- Chevrel-phase Mo6SmS8: r2SCAN meta-GGA electron occupation of the 5d subshell per samarium atom 1.7, electron occupation of the 4d subshell per molybdenum atom 5.2, occupied Mo 4d band centre relative to EF -2.63 eV, electron occupation of the 3p subshell per sulfur atom 4.5, occupied S 3p band centre relative to EF -3.93 eV
- AlTa4C2P in P-6m2: r2SCAN meta-GGA electron occupation of the 5d subshell per tantalum atom 4.0, occupied Ta 5d band centre relative to EF -3.97 eV, electron occupation of the 3p subshell per aluminum atom 2.2, occupied Al 3p band centre relative to EF -3.42 eV, electron occupation of the 2p subshell per carbon atom 3.3, occupied C 2p band centre relative to EF -5.38 eV
- CoZnIn in Pmmm: r2SCAN meta-GGA electron occupation of the 3d subshell per cobalt atom 8.0, occupied Co 3d band centre relative to EF -1.57 eV, electron occupation of the 3d subshell per zinc atom 10, occupied Zn 3d band centre relative to EF -6.91 eV, electron occupation of the 5s subshell per indium atom 1.2, occupied In 5s band centre relative to EF -5.98 eV
- HgCuKCl5 in C2/c: r²SCAN+U+rVV10 electron occupation of the 3p subshell per potassium atom 6.0, mean energy of the filled potassium 3p states measured from the valence band edge -11.63 eV, electron occupation of the 3d subshell per copper atom 9.3, mean energy of the filled copper 3d states measured from the valence band edge -3.48 eV, electron occupation of the 5d subshell per mercury atom 10, mean energy of the filled mercury 5d states measured from the valence band edge -5.44 eV
- Y3SbS in Cmcm: r²SCAN+rVV10 electron occupation of the 3p subshell per sulfur atom 4.5, occupied S 3p band centre relative to EF -5.35 eV
- AuZnRbSe2 in Cmme: r²SCAN+rVV10 electron occupation of the 4p subshell per selenium atom 5.0, mean energy of the filled selenium 4p states measured from the valence band edge -2.81 eV
- Y3SeBr4Cl3 in P3m1: r²SCAN+rVV10 electron occupation of the 4d subshell per yttrium atom 1.7, electron occupation of the 4p subshell per selenium atom 4.6, mean energy of the filled selenium 4p states measured from the valence band edge -0.36 eV, electron occupation of the 4p subshell per bromine atom 5.4, mean energy of the filled bromine 4p states measured from the valence band edge -1.73 eV, electron occupation of the 3p subshell per chlorine atom 5.4
- cubic rubidium selenide: r²SCAN+rVV10 electron occupation of the 4p subshell per rubidium atom 6.0, mean energy of the filled rubidium 4p states measured from the valence band edge -10.72 eV, electron occupation of the 4p subshell per selenium atom 5.4, mean energy of the filled selenium 4p states measured from the valence band edge -0.27 eV
- AgBaSeI in R-3m: r²SCAN+rVV10 electron occupation of the 4d subshell per silver atom 9.9, mean energy of the filled silver 4d states measured from the valence band edge -3.18 eV, electron occupation of the 5p subshell per barium atom 6.0, mean energy of the filled barium 5p states measured from the valence band edge -12.47 eV, electron occupation of the 4p subshell per selenium atom 5.2, mean energy of the filled selenium 4p states measured from the valence band edge -2.08 eV
- RbBa2BiO in P4/mmm: r²SCAN+rVV10 electron occupation of the 4p subshell per rubidium atom 6.0, mean energy of the filled rubidium 4p states measured from the valence band edge -11.55 eV, electron occupation of the 5p subshell per barium atom 5.9, mean energy of the filled barium 5p states measured from the valence band edge -13.65 eV, electron occupation of the 6s subshell per bismuth atom 1.8, mean energy of the filled bismuth 6s states measured from the valence band edge -9.52 eV
- PtEuSr2O6 in P2_1/c: r2SCAN meta-GGA electron occupation of the 2p subshell per oxygen atom 5.0, occupied O 2p band centre relative to EF -2.71 eV
- Sr3RuC4 in C2/m: r2SCAN meta-GGA electron occupation of the 4d subshell per ruthenium atom 7.8, occupied Ru 4d band centre relative to EF -1.60 eV, electron occupation of the 2p subshell per carbon atom 3.4, occupied C 2p band centre relative to EF -4.74 eV
- Zn3V12Ge in Pmmm: r2SCAN meta-GGA electron occupation of the 3d subshell per vanadium atom 4.0, occupied V 3d band centre relative to EF -1.50 eV, electron occupation of the 3d subshell per zinc atom 9.9, occupied Zn 3d band centre relative to EF -7.27 eV, electron occupation of the 4s subshell per germanium atom 1.4, occupied Ge 4s band centre relative to EF -9.71 eV
- Ni2BaS3 in P4_12_12: r2SCAN meta-GGA electron occupation of the 5p subshell per barium atom 6.0, mean energy of the filled barium 5p states measured from the valence band edge -13.05 eV, electron occupation of the 3d subshell per nickel atom 8.7, mean energy of the filled nickel 3d states measured from the valence band edge -1.64 eV, electron occupation of the 3p subshell per sulfur atom 4.9, mean energy of the filled sulfur 3p states measured from the valence band edge -3.50 eV
- Ni3SrSi2 in P6_3/mmc: r2SCAN meta-GGA electron occupation of the 3d subshell per nickel atom 8.9, occupied Ni 3d band centre relative to EF -2.17 eV, electron occupation of the 3p subshell per silicon atom 3.3, occupied Si 3p band centre relative to EF -3.50 eV
- C45H27EuO6 in P1: r²SCAN+rVV10 electron occupation of the 2p subshell per carbon atom 2.7, occupied C 2p band centre relative to EF -5.30 eV, electron occupation of the 2p subshell per oxygen atom 4.6, occupied O 2p band centre relative to EF -4.25 eV
- Ir5Sc6Ge in Immm: r2SCAN meta-GGA electron occupation of the 3d subshell per scandium atom 1.9, occupied Sc 3d band centre relative to EF -2.98 eV, electron occupation of the 5d subshell per iridium atom 8.1, occupied Ir 5d band centre relative to EF -3.11 eV, electron occupation of the 4s subshell per germanium atom 1.5, occupied Ge 4s band centre relative to EF -9.26 eV
- In2Se5 in C2/m: r²SCAN+rVV10 electron occupation of the 5s subshell per indium atom 1.0, mean energy of the filled indium 5s states measured from the valence band edge -5.95 eV, electron occupation of the 5p subshell per indium atom 1.6, electron occupation of the 4p subshell per selenium atom 4.3, mean energy of the filled selenium 4p states measured from the valence band edge -2.54 eV
- CuZr3Sc3Te2 in P-62m: r2SCAN meta-GGA electron occupation of the 3d subshell per scandium atom 1.9, occupied Sc 3d band centre relative to EF -1.44 eV, electron occupation of the 4d subshell per zirconium atom 3.3, occupied Zr 4d band centre relative to EF -1.49 eV, electron occupation of the 3d subshell per copper atom 9.5, occupied Cu 3d band centre relative to EF -3.74 eV
- SrH2F4 in Fddd: r2SCAN meta-GGA electron occupation of the 1s subshell per hydrogen atom 0.3, mean energy of the filled hydrogen 1s states measured from the valence band edge -4.83 eV, electron occupation of the 2p subshell per fluorine atom 5.7, mean energy of the filled fluorine 2p states measured from the valence band edge -1.05 eV
- NaRa4B3N6 in Im-3m: r2SCAN meta-GGA electron occupation of the 2p subshell per boron atom 1.6, mean energy of the filled boron 2p states measured from the valence band edge -3.03 eV, electron occupation of the 2p subshell per nitrogen atom 4.5, mean energy of the filled nitrogen 2p states measured from the valence band edge -2.32 eV
- ScYS2 in R3m: r2SCAN meta-GGA electron occupation of the 4d subshell per yttrium atom 2.2, electron occupation of the 3d subshell per scandium atom 1.9, electron occupation of the 3p subshell per sulfur atom 4.7, occupied S 3p band centre relative to EF -5.32 eV
- GaC4N2H4Cl3 in C2/c: r²SCAN+rVV10 electron occupation of the 2p subshell per nitrogen atom 3.5, mean energy of the filled nitrogen 2p states measured from the valence band edge -4.39 eV, electron occupation of the 1s subshell per hydrogen atom 0.7, mean energy of the filled hydrogen 1s states measured from the valence band edge -5.40 eV, electron occupation of the 3p subshell per chlorine atom 5.5, mean energy of the filled chlorine 3p states measured from the valence band edge -0.94 eV
- AgKSbBr5 in C2/c: r²SCAN+rVV10 electron occupation of the 5p subshell per antimony atom 2.1, electron occupation of the 4p subshell per bromine atom 5.5, mean energy of the filled bromine 4p states measured from the valence band edge -2.16 eV